Simulation summary

glassy Fe₇₀P₂₅Co₅
functional: DFT-r2SCAN
remark: a learned potential made the glass
mass per unit volume: 7.087 g cm⁻³
⟨CN⟩: 12.0
bond length (mean): 2.544 Å
formation energy relative to the pure elements: -0.161 eV atom⁻¹

66.7SiO₂–20K₂O–8B₂O₃–5.3P₂O₅ glass (mol%)
functional: r2SCAN with HSE06's shift
remark: a learned potential made the glass
theoretical Tauc gap: 6.55 eV
refractive index (633 nm): 1.469

83.7TiO₂–16.3Bi₂O₃ glass (mol%)
functional: r2SCAN with HSE06's shift
remark: a learned potential made the glass
theoretical Tauc gap: 3.58 eV
refractive index (633 nm): 2.480

Ge₂₀As₇S₃₉Te₃₄ glass
functional: DFT-r2SCAN
remark: a learned potential made the glass
static dielectric constant: 11.5

95.3HfO₂–4.7Al₂O₃ glass (mol%)
functional: DFT-r2SCAN
remark: a learned potential made the glass
static dielectric constant: 17.9

74.2SiO₂–25.8B₂O₃ glass (mol%)
functional: r2SCAN with HSE06's shift
remark: a learned potential made the glass
theoretical Tauc gap: 8.29 eV
refractive index (633 nm): 1.471

39ZnO–29SiO₂–20WO₃–12SnO₂ glass (mol%)
functional: r2SCAN with HSE06's shift
remark: a learned potential made the glass
refractive index (633 nm): 1.835

Ge₄₈S₃₈Te₁₄ glass
functional: DFT-r2SCAN
remark: a learned potential made the glass
static dielectric constant: 21.3